Simulation summary

| crystal | space group | method | mass per unit volume [g/cm³] | cohesive energy E_c [eV atom⁻¹] |
|---|---|---|---|---|
| F₃OPa | C2/m | r2SCAN+rVV10 | 7.17 | 6.43 |